compound; method; E_segr [eV]
Al_(1−x)Y_x (x = 1%) with 200 nm crystallites and Σ5(310) grain boundaries; PBE with saddles; -1.39
Al_(1−x)Ca_x (x = 0.24%) with 60 nm crystallites and Σ5(310) grain boundaries; PBE; -1.51
Cu with 0.18% Zr, 80 nm grains and Σ5(310) boundaries; PBE; -1.80